[PET-OMat-S (machine-learned potential)] Au3Cd4 (space group Immm): compression modulus = 77 GPa
[GGA-PBEsol] SrBaO4 (space group C2/m): compression modulus = 81 GPa
[r²SCAN] Ni5GaP (space group P4/mmm): compression modulus = 207 GPa
[r²SCAN] Ta3TiC2Si2 (space group P3m1): compression modulus = 216 GPa
[SevenNet-0 (machine-learned potential)] Ba2InSnP (space group P2_1/m): compression modulus = 27 GPa
[PET-OMat-S (machine-learned potential)] Ba2ZnHgO4 (space group P2/m): compression modulus = 46 GPa
[GGA-PBEsol] Mg3Y3ZnSi2 (space group P-62m): compression modulus = 72 GPa
[MACE-MPA-0+D3(BJ) (machine-learned potential)] PbLaPSe (space group R3m): compression modulus = 49 GPa